Simulation summary

* MoVTeSSe2 [P3m1], 2 + 2 superlattice: rev-vdW-DF2 V/N 21 Å3/atom